Simulation summary

When YTiAsO [P4/nmm] is calculated with r2SCAN, the ε′(633 nm) is 7.3 and the imaginary part of the dielectric constant at a wavelength of 633 nm is 3.8.